{"formula": "fcc Rh Σ11 (113)[1-10] symmetric tilt grain boundary containing Mg solute", "case": "substituting for Rh 1.3 Å from the boundary plane, one solute atom per 0.84 nm²", "xc": "DFT-r2SCAN", "remark": "this method missed its lab check", "energy change on moving the solute from a substitutional site in bulk Rh to the segregation site [eV]": -0.11}